Simulation summary

[r2SCAN+rVV10] InAl3As4 in Pmn21: formation energy = -0.5 eV per atom